Calculated properties

Bi4Ba3O12 [Im-3m] | r²SCAN | E_form -1.74 eV atom⁻¹